{"compound": "Ni at the (21-31) twin boundary in hcp Ru", "system": "1.07 solute atoms per nm²", "method": "RPBE", "remark": "the same calculation in r2SCAN missed its lab check", "segregation energy at the most stable site, relative to the most stable site in bulk Ru (negative = bound) [eV]": -0.52}